Relaxed structures from a DFT study of Hf on Zn's site near the interface of amorphous HfO2 on amorphous InGaZn4O7

They can include metastable forms and reference structures, such as a clean host or a free molecule. Learned potentials proposed many of the starting structures, and made any amorphous part.

A periodic cell (Ga11Hf41In11O157Zn43, charge +2), relaxed in r2SCAN:
263
Lattice="11 0 0 0 11 0 0 0 26.5684" pbc="T T T"
O 4.368 8.601 0.124
O 10.903 7.125 0.572
O 2.913 6.483 0.661
In 1.524 2.526 0.816
O 6.744 8.977 0.935
O 9.701 9.515 0.891
Zn 7.316 7.122 1.137
Zn 0.148 10.804 1.064
O 6.16 5.553 1.314
Zn 5.894 1.795 1.433
O 1.306 4.47 1.468
Zn 2.843 8.374 1.462
O 1.844 9.97 1.498
O 5.163 10.981 1.536
In 7.97 10.52 1.598
O 10.885 1.594 1.999
Zn 4.412 6.025 1.96
Zn 3.318 0.053 2.16
Zn 10.157 7.955 2.202
O 7.809 1.454 2.304
O 2.65 1.867 2.45
O 5.437 3.234 2.608
O 8.925 4.137 2.647
Zn 5.526 9.154 2.551
Ga 9.319 2.37 2.747
Zn 6.951 4.375 2.679
O 8.417 7.261 2.791
O 4.228 7.802 2.864
Zn 1.478 5.167 3.218
O 3.458 5.413 3.598
O 0.127 6.506 3.646
O 7.054 9.963 3.596
Zn 0.999 1.839 3.694
In 3.751 3.215 3.73
O 10.268 9.171 3.918
O 4.013 10.567 4.007
In 9.074 5.705 4.11
Zn 5.801 0.265 4.375
O 1.736 3.513 4.431
Zn 8.214 8.677 4.448
O 9.972 1.879 4.491
O 7.129 4.874 4.61
Ga 3.625 7.037 4.592
O 2.204 8.35 4.567
Zn 10.155 10.946 4.702
Ga 0.421 7.952 4.763
O 5.032 2.061 5.042
O 1.295 0.301 5.079
Ga 2.754 10.025 5.162
Zn 6.387 3.356 5.435
O 8.31 7.191 5.673
O 5.073 7.371 5.682
Zn 1.073 4.669 5.904
O 10.082 4.951 5.857
Zn 9.584 3.059 6.082
Zn 6.563 6.144 6.061
O 8.931 10.405 6.111
O 2.403 6.08 6.236
O 6.028 10.851 6.381
Ga 1.216 1.339 6.635
O 0.13 7.933 6.576
O 7.788 2.413 6.726
Zn 5.408 8.985 6.675
Zn 4.694 1.305 6.779
Ga 7.711 0.5 6.926
O 0.475 2.974 6.92
O 5.405 4.502 6.86
O 3.308 9.476 6.88
In 9.522 6.554 7.313
Zn 10.22 9.557 7.35
O 2.879 1.119 7.415
Zn 3.749 5.279 7.406
Zn 2.022 7.66 7.523
O 0.19 0.248 7.723
O 7.713 5.475 7.958
O 6.408 8.326 8.271
In 6.635 3.619 8.377
O 5.257 2.006 8.531
Ga 2.684 10.442 8.462
O 7.727 0.262 8.747
Zn 0.671 3.879 8.698
O 9.445 8.377 8.746
O 2.647 4.106 8.843
O 10.756 5.589 8.752
O 3.542 6.877 8.776
O 1.533 9.041 8.893
Zn 3.35 2.324 9.223
Zn 4.685 8.345 9.319
Ga 0.28 0.917 9.445
In 6.807 6.416 9.549
Zn 5.793 0.499 9.599
O 4.239 10.228 9.583
O 10.702 2.59 9.794
In 7.747 9.322 9.754
O 2.083 0.755 9.858
O 5.393 4.877 10.004
In 3.34 5.487 10.348
In 10.97 8.934 10.302
Zn 8.283 1.356 10.408
O 7.41 3.118 10.387
O 10.145 10.875 10.395
Ga 10.32 5.913 10.481
O 6.119 7.97 10.746
O 8.463 6.113 10.906
O 4.1 2.049 11.109
O 6.939 10.962 11.11
O 0.528 7.131 11.162
Zn 5.622 3.331 11.324
O 8.951 8.854 11.484
In 3.382 10.951 11.517
Zn 8.44 4.248 11.642
Zn 10.747 2.617 11.745
O 10.446 4.55 11.738
O 2.317 4.592 11.986
O 3.772 6.848 12.039
O 1.646 9.774 11.995
Zn 2.14 7.918 12.178
Zn 9.311 10.646 12.197
O 9.072 1.625 12.304
Zn 2.722 2.686 12.337
Ga 5.269 7.882 12.393
Zn 8.357 7.377 12.551
O 4.754 9.628 12.559
O 1.027 1.841 12.932
Zn 0.678 5.376 13.042
Zn 6.367 10.782 12.961
O 5.202 4 13.114
Zn 3.604 5.154 13.413
O 6.569 7.074 13.42
O 3.712 0.717 13.591
O 8.228 4.115 13.577
Zn 1.095 10.931 13.643
O 6.563 1.602 13.819
O 1.462 7.056 13.797
O 10.169 10.043 13.812
Ga 8.3 2.275 13.909
Zn 6.496 5.064 13.986
O 9.646 6.818 13.982
O 2.968 3.119 14.334
O 7.265 9.655 14.295
Zn 3.882 9.991 14.45
Hf 10.987 8.271 14.535
O 10.965 4.28 14.618
Hf 4.809 2.204 14.689
O 4.471 8.203 14.934
O 1.861 9.376 14.879
Hf 1.151 2.668 14.964
O 9.389 1.536 15.225
O 3.239 5.623 15.213
Hf 9.304 5.232 15.357
Hf 8.764 10.36 15.422
O 1.145 0.792 15.532
O 7.322 5.907 15.542
Hf 6.566 7.876 15.526
Hf 2.656 7.482 15.709
O 5.157 3.83 16
O 4.752 0.938 16.199
O 8.209 3.744 16.22
O 0.615 7.356 16.217
O 8.514 8.367 16.152
O 10.54 9.618 16.292
O 7.554 0.493 16.539
O 1.794 3.337 16.78
Hf 3.405 4.615 16.964
O 5.654 6.714 17.049
O 5.931 9.24 16.981
Hf 1.404 10.375 16.993
O 9.648 5.943 17.215
O 2.933 9.037 17.192
Hf 8.707 2.088 17.299
Hf 6.61 4.794 17.368
O 3.086 6.534 17.587
Hf 10.139 7.911 17.59
Hf 5.845 0.2 17.686
O 10.202 0.871 18.131
Hf 4.592 8.094 18.094
O 1.989 0.83 18.166
O 10.155 3.453 18.198
O 7.238 2.998 18.375
O 4.809 4.415 18.457
Hf 0.889 2.4 18.56
O 0.394 9.335 18.62
O 7.606 5.887 18.858
O 8.761 8.7 18.92
O 7.529 0.461 18.974
O 4.76 9.995 18.981
O 2.219 3.985 19.202
O 5.106 1.601 19.252
Hf 9.454 5.125 19.278
O 0.182 6.736 19.27
Hf 9.312 10.657 19.612
O 5.537 7.499 19.814
Hf 4.144 3.334 20.071
Hf 7.598 7.704 20.28
Hf 7.154 2.075 20.367
Hf 1.608 5.612 20.354
Hf 1.084 8.844 20.43
O 0.544 2.045 20.517
O 8.562 3.703 20.498
Hf 4.33 0.064 20.573
O 2.638 7.481 20.627
O 2.375 10.362 20.621
O 8.961 1.198 20.839
O 10.829 4.685 20.856
O 8.917 6.458 20.997
O 10.829 10.373 21.049
O 3.263 1.767 21.117
O 5.824 3.502 21.121
O 3.421 4.924 21.308
O 8.284 9.562 21.269
O 6.132 0.567 21.443
Hf 9.956 2.791 21.651
Hf 4.626 7.402 21.681
Hf 1.538 0.814 21.875
O 4.675 9.48 21.865
O 10.958 7.944 22.031
O 6.661 7.996 22.148
O 1.311 5.855 22.438
O 5.673 5.91 22.632
Hf 10.039 5.982 22.637
O 7.76 2.537 22.689
Hf 6.564 10.045 22.689
O 1.548 3.096 22.87
Hf 9.888 9.848 22.872
O 10.774 1.139 22.989
Hf 6.459 4.093 23.014
O 1.48 9.705 23.009
Hf 2.797 4.501 23.238
O 10.186 3.982 23.302
O 3.532 7.393 23.383
O 8.159 5.477 23.492
Hf 1.505 7.682 23.492
O 4.552 3.456 23.637
O 8.258 10.848 23.578
O 2.459 0.904 23.735
O 8.88 8.154 23.709
Hf 7.035 7.107 24.108
O 5.687 0.612 24.243
Hf 0.402 2.473 24.548
O 10.916 6.727 24.533
O 6.065 8.928 24.499
Hf 7.696 1.479 24.657
O 10.7 9.707 24.786
Hf 4.056 1.836 24.87
O 2.396 5.699 24.851
O 7.111 3.553 25.011
Zn 9.04 4.125 25.012
Hf 1.807 10.428 24.995
O 9.468 2.08 25.178
O 5.549 6.103 25.243
O 2.081 8.421 25.306
O 2.331 2.969 25.448
Hf 3.862 7.153 25.478
Hf 9.807 8.118 25.686
O 3.62 0.019 25.815
O 10.909 4.119 25.795
O 8.124 7.06 25.911
O 0.815 0.91 26.035
Hf 5.528 10.172 26.099
O 7.242 0.391 26.329
Zn 5.849 4.393 26.301
O 5.008 2.616 26.425
Hf 1.047 5.658 26.431

A periodic cell (Ga11Hf41In11O157Zn43, charge +2), relaxed in r2SCAN:
263
Lattice="11 0 0 0 11 0 0 0 26.5684" pbc="T T T"
O 4.354 8.597 0.159
O 10.919 7.132 0.542
O 2.928 6.474 0.658
O 9.708 9.512 0.827
In 1.526 2.479 0.86
O 6.739 8.969 0.933
Zn 0.19 10.764 1.028
Zn 7.326 7.116 1.118
O 6.168 5.551 1.307
Zn 5.898 1.782 1.451
O 1.329 4.446 1.482
Zn 2.844 8.352 1.5
O 1.825 9.927 1.622
In 7.982 10.5 1.584
O 5.148 10.973 1.555
O 10.889 1.558 1.986
Zn 4.418 5.999 1.971
Zn 3.314 0.016 2.212
Zn 10.166 7.944 2.176
O 7.812 1.432 2.295
O 2.652 1.832 2.487
O 5.419 3.239 2.592
O 8.926 4.112 2.626
Zn 5.537 9.118 2.559
Ga 9.325 2.346 2.733
Zn 6.952 4.356 2.665
O 8.43 7.243 2.764
O 4.24 7.77 2.884
Zn 1.476 5.136 3.24
O 3.458 5.384 3.602
O 0.125 6.481 3.626
O 7.069 9.94 3.58
Zn 0.994 1.806 3.715
In 3.752 3.195 3.748
O 10.269 9.144 3.893
O 4.022 10.518 4.035
In 9.074 5.683 4.089
Zn 5.813 0.225 4.371
O 1.733 3.486 4.444
Zn 8.225 8.662 4.449
O 9.976 1.845 4.474
O 7.133 4.836 4.597
Ga 3.624 6.999 4.609
O 2.202 8.31 4.576
Ga 0.414 7.923 4.749
Zn 10.156 10.91 4.697
O 5.04 2.015 5.021
O 1.286 0.26 5.086
Ga 2.745 9.985 5.173
Zn 6.391 3.314 5.418
O 8.306 7.16 5.648
O 5.073 7.327 5.696
O 10.075 4.914 5.834
Zn 1.062 4.631 5.922
Zn 9.574 3.025 6.068
Zn 6.559 6.093 6.051
O 8.926 10.353 6.094
O 2.399 6.042 6.236
O 6.03 10.803 6.371
Ga 1.194 1.293 6.647
O 0.113 7.891 6.559
O 7.786 2.366 6.702
Zn 5.399 8.948 6.677
Zn 4.679 1.249 6.752
O 5.375 4.438 6.837
Ga 7.711 0.454 6.92
O 0.452 2.93 6.919
O 3.306 9.44 6.887
In 9.504 6.512 7.292
O 2.865 1.082 7.411
Zn 3.732 5.221 7.417
Zn 10.207 9.503 7.353
Zn 2.012 7.609 7.512
O 0.166 0.195 7.722
O 7.669 5.439 7.895
In 6.625 3.561 8.348
O 6.393 8.295 8.285
O 5.249 1.955 8.487
Ga 2.667 10.396 8.467
O 7.74 0.217 8.735
Zn 0.635 3.811 8.715
O 10.738 5.537 8.716
O 2.609 4.081 8.835
O 3.542 6.836 8.776
O 9.442 8.319 8.753
O 1.518 8.98 8.873
Zn 3.325 2.294 9.182
Zn 4.651 8.325 9.329
Ga 0.251 0.837 9.455
In 6.718 6.393 9.467
Zn 5.759 0.487 9.607
O 4.213 10.191 9.591
O 2.054 0.691 9.848
O 10.678 2.509 9.801
In 7.751 9.296 9.754
O 5.351 4.843 9.986
O 7.374 3.02 10.346
In 10.995 8.855 10.314
Zn 8.288 1.258 10.428
In 3.289 5.466 10.357
Ga 10.268 5.866 10.435
O 10.135 10.783 10.414
O 8.396 6.05 10.781
O 6.067 7.913 10.765
O 4.073 2.03 11.02
O 6.892 10.896 11.077
O 0.514 7.019 11.177
Zn 5.584 3.281 11.279
Zn 8.404 4.187 11.53
O 8.933 8.809 11.497
In 3.334 10.908 11.524
O 10.387 4.464 11.647
Zn 10.769 2.543 11.764
O 2.28 4.528 11.977
O 1.577 9.725 11.966
O 3.642 6.851 12.082
O 9.102 1.472 12.297
Zn 2.007 7.903 12.346
Zn 9.435 10.514 12.291
Zn 2.744 2.599 12.357
Zn 8.148 7.305 12.364
Ga 5.144 7.894 12.385
O 4.688 9.639 12.623
O 1.044 1.725 12.942
Zn 0.651 5.35 12.924
Zn 6.361 10.721 12.933
O 5.146 3.968 13.069
Zn 3.537 5.114 13.416
O 6.456 7.076 13.389
O 3.75 0.867 13.454
O 8.112 4.003 13.45
O 9.446 6.531 13.631
O 6.527 1.573 13.725
Zn 1.099 10.762 13.71
Ga 8.262 2.177 13.827
Zn 6.413 5.072 13.93
O 1.232 7.096 13.966
O 10.202 9.821 13.993
O 7.226 9.686 14.341
O 2.953 3.155 14.368
O 10.947 4.135 14.403
Hf 4.815 2.227 14.617
Hf 10.48 7.86 14.688
Zn 4.036 10.229 14.662
Hf 1.134 2.608 14.936
O 2.176 9.63 14.921
O 4.53 8.269 15.034
Hf 9.234 5.014 15.07
O 9.393 1.563 15.168
O 3.207 5.76 15.157
O 7.316 5.909 15.447
Hf 6.586 7.909 15.461
Hf 8.78 10.475 15.479
O 0.981 0.775 15.586
Hf 2.647 7.677 15.684
O 5.159 3.852 15.939
O 8.694 8.358 15.909
O 4.715 0.782 16.043
O 8.142 3.744 16.196
O 10.127 6.337 16.219
O 7.464 0.689 16.444
O 0.68 8.215 16.371
O 1.789 3.376 16.749
Hf 3.392 4.697 16.859
O 10.1 10.1 16.944
O 5.691 6.741 17.019
O 6.077 9.262 17.007
Hf 1.299 10.313 16.964
Hf 6.633 4.878 17.268
O 3.008 9.12 17.278
Hf 8.654 2.147 17.353
O 3.077 6.602 17.522
Hf 5.851 0.222 17.625
Hf 10.101 7.909 17.684
O 1.871 0.821 18.147
O 10.185 3.683 18.054
Hf 4.633 8.135 18.057
O 10.184 1.221 18.355
O 4.823 4.499 18.368
O 7.992 6.083 18.413
Hf 0.885 2.47 18.505
O 7.33 3.205 18.466
O 0.376 9.266 18.833
O 7.606 0.596 18.866
O 8.691 8.793 18.886
O 10.997 6.5 19.031
O 4.862 10.021 19
O 5.149 1.661 19.174
O 2.223 4.069 19.191
Hf 9.411 5.036 19.337
Hf 9.409 10.695 19.525
O 5.596 7.483 19.796
Hf 4.188 3.462 20.003
Hf 1.565 5.674 20.29
Hf 7.615 7.847 20.312
Hf 7.173 2.098 20.377
Hf 4.369 0.16 20.525
O 0.56 2.216 20.532
O 8.534 3.74 20.629
O 2.605 7.526 20.551
Hf 1.205 9.045 20.618
O 2.413 10.595 20.611
O 8.953 1.207 20.855
O 10.802 4.758 20.921
O 8.814 6.48 20.989
O 3.331 1.921 21.067
O 5.842 3.553 21.108
O 10.828 10.506 21.094
O 3.459 5.052 21.233
O 8.311 9.602 21.239
O 6.136 0.617 21.435
Hf 4.629 7.422 21.647
Hf 9.946 2.779 21.707
Hf 1.599 1.042 21.844
O 4.638 9.527 21.821
O 10.94 7.965 22.002
O 6.624 8.087 22.171
O 1.327 5.893 22.399
O 5.705 5.946 22.6
Hf 10.021 5.995 22.609
O 7.736 2.526 22.729
Hf 9.807 9.878 22.819
Hf 6.453 10.118 22.759
O 1.649 3.162 22.933
O 1.632 9.629 22.89
O 10.832 1.232 23.009
Hf 6.479 4.119 23.015
Hf 2.872 4.625 23.176
O 10.205 3.999 23.334
O 3.52 7.302 23.343
O 8.159 5.491 23.491
Hf 1.481 7.672 23.495
O 8.221 10.865 23.585
O 2.535 0.917 23.673
O 4.572 3.507 23.659
O 8.85 8.176 23.688
Hf 7.02 7.132 24.084
O 5.672 0.603 24.227
O 10.893 6.716 24.507
O 5.984 8.922 24.522
Hf 0.42 2.523 24.588
Hf 7.695 1.508 24.693
O 10.767 9.652 24.659
Hf 4.047 1.876 24.878
O 2.39 5.69 24.86
Hf 1.838 10.438 24.881
O 7.137 3.582 25.025
Zn 9.048 4.158 25.028
O 9.477 2.079 25.188
O 5.546 6.106 25.223
O 2.128 8.448 25.272
O 2.334 2.924 25.537
Hf 3.864 7.167 25.478
Hf 9.812 8.123 25.649
O 3.603 0.031 25.802
O 10.895 4.128 25.832
O 8.126 7.077 25.887
O 0.823 0.858 25.987
Hf 5.495 10.177 26.133
O 7.222 0.384 26.331
Zn 5.86 4.403 26.299
O 5.065 2.598 26.411
Hf 1.065 5.641 26.46

A periodic cell (Ga11Hf41In11O157Zn43, charge +2), relaxed in HSE06:
263
Lattice="11 0 0 0 11 0 0 0 26.5684" pbc="T T T"
O 4.362 8.6 0.099
O 2.904 6.487 0.634
O 10.898 7.125 0.556
In 1.527 2.525 0.804
O 6.736 8.975 0.923
O 9.695 9.518 0.887
Zn 7.313 7.114 1.122
Zn 0.151 10.807 1.052
O 6.146 5.55 1.305
Zn 5.891 1.789 1.413
O 1.311 4.468 1.439
Zn 2.837 8.382 1.428
O 1.837 9.974 1.516
O 5.147 10.977 1.516
In 7.959 10.512 1.573
Zn 4.401 6.045 1.947
O 10.896 1.606 1.984
Zn 3.309 0.064 2.17
Zn 10.159 7.948 2.196
O 7.831 1.437 2.27
O 2.65 1.885 2.435
Zn 5.519 9.167 2.536
O 5.439 3.215 2.603
Ga 9.323 2.364 2.727
O 8.916 4.126 2.653
Zn 6.938 4.376 2.676
O 8.424 7.24 2.782
O 4.212 7.818 2.85
Zn 1.484 5.165 3.192
O 3.464 5.421 3.591
O 0.129 6.499 3.649
O 7.052 9.958 3.581
Zn 1.001 1.85 3.69
In 3.756 3.219 3.715
O 10.268 9.161 3.923
O 4.005 10.572 4.013
In 9.073 5.69 4.105
Zn 5.793 0.253 4.389
O 1.75 3.524 4.413
Zn 8.216 8.648 4.404
O 9.977 1.877 4.468
O 7.126 4.873 4.601
Ga 3.63 7.051 4.574
O 2.2 8.347 4.593
Zn 10.154 10.943 4.704
Ga 0.416 7.941 4.767
O 5.021 2.083 5.044
O 1.302 0.31 5.084
Ga 2.75 10.026 5.169
Zn 6.387 3.365 5.457
O 8.31 7.179 5.666
O 5.073 7.391 5.661
O 10.077 4.948 5.848
Zn 1.073 4.663 5.893
Zn 6.553 6.152 6.033
Zn 9.593 3.049 6.068
O 8.944 10.44 6.125
O 2.401 6.07 6.251
O 6.035 10.864 6.382
Ga 1.225 1.332 6.646
O 0.112 7.922 6.574
O 7.791 2.421 6.732
Zn 5.403 8.99 6.693
Zn 4.694 1.319 6.778
Ga 7.711 0.513 6.935
O 0.483 2.967 6.913
O 5.422 4.526 6.878
O 3.314 9.493 6.883
In 9.513 6.542 7.305
Zn 10.21 9.555 7.346
O 2.884 1.119 7.424
Zn 3.747 5.28 7.425
Zn 2.016 7.649 7.526
O 0.215 0.236 7.734
O 7.723 5.481 7.996
O 6.401 8.331 8.295
In 6.641 3.637 8.386
O 5.272 2.022 8.527
Ga 2.685 10.44 8.472
O 7.728 0.257 8.749
Zn 0.672 3.881 8.698
O 9.434 8.379 8.745
O 10.742 5.588 8.75
O 3.542 6.874 8.799
O 2.652 4.109 8.863
O 1.536 9.036 8.891
Zn 3.357 2.322 9.227
Zn 4.684 8.341 9.346
Ga 0.301 0.907 9.451
Zn 5.788 0.497 9.585
In 6.811 6.425 9.566
O 4.237 10.226 9.596
O 10.731 2.577 9.797
In 7.747 9.328 9.759
O 2.098 0.746 9.863
O 5.4 4.892 10.017
In 10.961 8.924 10.272
Zn 8.268 1.356 10.417
O 7.409 3.124 10.384
In 3.354 5.488 10.358
O 10.173 10.862 10.396
Ga 10.315 5.923 10.476
O 6.122 7.97 10.762
O 8.465 6.119 10.912
O 4.102 2.048 11.107
O 6.938 10.962 11.096
O 0.513 7.146 11.153
Zn 5.615 3.327 11.32
O 8.948 8.865 11.475
In 3.397 10.941 11.53
Zn 8.453 4.252 11.631
Zn 10.75 2.621 11.744
O 10.453 4.557 11.724
O 2.331 4.603 11.988
O 3.775 6.873 12.036
O 1.667 9.788 12.004
Zn 2.13 7.928 12.181
Zn 9.367 10.641 12.198
O 9.074 1.622 12.297
Zn 2.73 2.686 12.35
Ga 5.265 7.91 12.409
Zn 8.362 7.39 12.55
O 4.771 9.655 12.6
O 1.025 1.865 12.947
Zn 0.669 5.388 13.044
Zn 6.397 10.78 12.952
O 5.205 3.995 13.121
Zn 3.611 5.163 13.405
O 6.566 7.089 13.425
O 3.663 0.752 13.559
O 8.232 4.11 13.568
Zn 1.153 10.938 13.656
O 6.556 1.608 13.803
O 1.456 7.074 13.803
O 10.175 10.046 13.833
Ga 8.293 2.273 13.893
Zn 6.513 5.076 13.958
O 9.655 6.818 13.98
O 7.281 9.665 14.31
O 2.971 3.137 14.355
O 10.962 4.283 14.622
Hf 10.983 8.281 14.556
Zn 3.973 10.096 14.576
Hf 4.802 2.202 14.671
O 1.856 9.388 14.903
Hf 1.151 2.675 14.962
O 4.493 8.245 14.962
O 9.361 1.539 15.222
O 3.273 5.652 15.203
Hf 9.3 5.238 15.353
Hf 8.775 10.366 15.438
O 1.138 0.807 15.545
O 7.316 5.901 15.536
Hf 6.583 7.878 15.529
Hf 2.673 7.51 15.695
O 5.14 3.771 16.019
O 4.742 0.785 16.082
O 8.545 8.358 16.131
O 8.201 3.756 16.222
O 0.629 7.367 16.226
O 10.543 9.625 16.314
O 7.55 0.498 16.55
O 1.79 3.352 16.783
Hf 3.401 4.627 16.94
O 5.66 6.705 17.04
O 5.973 9.222 17.011
Hf 1.407 10.369 16.992
O 9.647 5.944 17.207
O 2.952 9.047 17.184
Hf 8.701 2.1 17.287
Hf 6.605 4.794 17.364
O 3.095 6.547 17.568
Hf 10.16 7.899 17.6
Hf 5.835 0.183 17.67
O 10.172 0.873 18.139
Hf 4.598 8.085 18.084
O 1.973 0.836 18.162
O 10.149 3.454 18.183
O 7.225 2.984 18.362
O 4.792 4.423 18.443
Hf 0.878 2.404 18.555
O 0.429 9.309 18.621
O 7.603 5.878 18.846
O 8.773 8.693 18.921
O 7.492 0.435 18.985
O 4.75 9.994 18.968
O 5.083 1.598 19.221
O 2.202 3.986 19.204
Hf 9.447 5.121 19.268
O 0.162 6.704 19.257
Hf 9.282 10.659 19.611
O 5.535 7.499 19.811
Hf 4.129 3.341 20.054
Hf 7.135 2.071 20.349
Hf 7.596 7.705 20.273
Hf 1.59 5.611 20.353
Hf 1.088 8.866 20.447
O 0.519 2.054 20.511
O 8.55 3.693 20.478
Hf 4.321 0.071 20.555
O 2.619 7.476 20.631
O 2.368 10.381 20.628
O 8.935 1.195 20.834
O 10.808 4.686 20.857
O 8.903 6.452 20.985
O 10.807 10.374 21.039
O 3.253 1.775 21.092
O 5.81 3.498 21.105
O 3.398 4.912 21.3
O 8.268 9.559 21.261
O 6.108 0.575 21.435
Hf 9.926 2.785 21.645
Hf 4.623 7.413 21.675
O 4.674 9.483 21.845
Hf 1.527 0.841 21.863
O 10.947 7.934 22.023
O 6.652 7.998 22.14
O 1.296 5.846 22.432
O 5.664 5.915 22.622
Hf 10.031 5.973 22.618
O 7.75 2.543 22.677
Hf 6.554 10.048 22.676
O 1.54 3.081 22.869
Hf 9.879 9.847 22.866
O 10.769 1.139 22.985
Hf 6.446 4.097 22.995
O 1.455 9.694 22.984
Hf 2.783 4.493 23.226
O 10.174 3.978 23.29
O 3.519 7.394 23.368
O 8.15 5.483 23.476
Hf 1.49 7.673 23.479
O 4.538 3.46 23.626
O 8.248 10.853 23.562
O 2.473 0.888 23.706
O 8.868 8.169 23.71
Hf 7.032 7.112 24.099
O 5.683 0.615 24.232
Hf 0.381 2.477 24.545
O 10.904 6.73 24.519
O 6.058 8.933 24.479
Hf 7.681 1.48 24.641
O 2.385 5.702 24.832
O 10.698 9.704 24.774
Hf 4.047 1.833 24.856
O 7.096 3.555 24.986
Zn 9.026 4.126 24.993
Hf 1.801 10.431 24.96
O 9.45 2.088 25.169
O 5.541 6.114 25.23
O 2.077 8.427 25.281
O 2.32 2.961 25.438
Hf 3.851 7.155 25.456
Hf 9.802 8.12 25.675
O 3.613 0.017 25.789
O 10.9 4.123 25.779
O 8.123 7.059 25.898
O 0.816 0.91 26.014
Hf 5.519 10.171 26.087
O 7.231 0.387 26.311
Zn 5.837 4.397 26.282
O 5.003 2.614 26.404
Hf 1.038 5.658 26.412
